Calculated properties

HSE gives Co$_{5}$Mn (101) (P4/mmm, tetragonal) (7.1 Å thick film) a calculated energy band gap of 0.00 eV.
r²SCAN predicts that Cu3TaSSe3 (R3m) has a calculated energy band gap of 1.82 eV.
HSE gives a slab cut parallel to the (100) plane of In$_{5}$Ag$_{4}$ (thickness ≈ 10 Å, Au substituted for the outermost In) a calculated energy band gap of 0.00 eV.
M06-2X gives CuAgIn$_4$As$_2$Te$_4$ (C222) a calculated energy band gap of 3.01 eV.
HSE gives the (100) surface of MgLaY (I4mm) (9.4 Å film) a calculated energy band gap of 0.00 eV.
PBE0-1/3 predicts that PtPdBa$_{2}$S$_{12}$ (P$\bar{1}$, triclinic) has a calculated energy band gap of 3.34 eV.
HSE predicts that Zn$_{3}$Cd$_{2}$S$_{3}$Se$_{2}$ (100) (Imm2, orthorhombic) (4.0 Å thick film) has a calculated energy band gap of 3.22 eV.
HSE gives Cu$_{9}$NiPt$_{2}$ (P$\bar{3}$m1, trigonal) a calculated energy band gap of 0.00 eV.
DFT-LDA gives Ga$_{5}$Co$_{4}$Mn (110) (P4/mmm, tetragonal) (4.0 Å thick film) a calculated energy band gap of 0.00 eV.
HSE predicts that NaCl-type ScSe (110) (9.5 Å thick film) has a calculated energy band gap of 0.00 eV.
HSE gives Pb$_{2}$K$_{2}$AsSb (11$\bar{2}$0) (P3m1, trigonal) (4.4 Å thick film) a calculated energy band gap of 1.11 eV.
TM predicts that Zr$_{2}$MgN (R3m, rhombohedral) has a calculated energy band gap of 0.00 eV.
HISS predicts that Li5CuO4 (P-1) has a calculated energy band gap of 3.35 eV.
r²SCAN predicts that NiInSb (110) (F$\bar{4}$3m, cubic) (4.4 Å thick film) has a calculated energy band gap of 0.00 eV.
MS-PBEl gives Pt$_{6}$FeCr (P4/mmm, tetragonal) a calculated energy band gap of 0.00 eV.
GGA-PBEsol predicts that Y2AlGaO6 (P21/c) has a calculated energy band gap of 4.99 eV.